{"formula": "magnesium telluride", "sg": "R-3m, No. 166", "case": "Cd on the Mg site (Cd_{Mg}), on 1 of 14 sublattice sites", "xc": "rSCAN", "calculated width of the largest electronic gap close to E_F [eV]": 2.428, "calculated HOMO-LUMO gap [eV]": 2.428, "experiment": "undoped MgTe (zincblende, F-43m): band gap 3.4 eV (direct, low temperature)"}
{"formula": "AlCsTe2", "sg": "I4/mcm, No. 140", "case": "Ge on the Al site (Ge_{Al}), on 1 of 8 sublattice sites", "xc": "hybrid DFT (HSE06)", "calculated width of the largest electronic gap close to E_F [eV]": 0.984, "calculated HOMO-LUMO gap [eV]": 0.581, "total spin magnetic moment of the cell [Bohr magnetons]": 1, "highest spin magnetic moment among all atomic sites [Bohr magnetons]": 0.133}
{"formula": "Al2InIr3", "sg": "P4/mmm, No. 123", "case": "Ga on the In site (Ga_{In}), on 1 of 4 sublattice sites", "xc": "DFT-LDA", "density of states within about 0.4 eV of the Fermi energy [states/eV per atom]": 0.245}
{"formula": "(100)-oriented AgYS2 surface", "sg": "C2, No. 5", "case": "slab thickness = 13.3 Å", "xc": "DFT (PBEsol)", "VBM depth below vacuum [eV]": 5.99}
{"formula": "YNiO3", "sg": "Pnma", "case": "Pd substituting for Y, 1 in 8", "xc": "DFT (r2SCAN)", "remark": "doubtful: the result may have an error that comes from the set-up or the analysis", "average of the 8 shortest interatomic distances from the doping site [Å]": 2.340}
{"formula": "(100)-oriented Ag3PSe4 surface", "sg": "Pmn2_1, No. 31", "case": "slab thickness = 7.8 Å", "xc": "hybrid DFT (HSE06)", "VBM depth below vacuum [eV]": 6.03}
{"formula": "(110)-oriented AlCuRh2 surface", "sg": "Fm-3m, No. 225", "case": "slab thickness = 4.2 Å", "xc": "r²SCAN+D3(BJ)", "surface energy γ [J m-2]": 2.54}
{"formula": "zincblende beryllium sulfide", "case": "Co on the Be site (Co_{Be}), on 1 of 27 sublattice sites", "xc": "DFT (PBEsol)", "ΔE_sub [eV]": 2.37}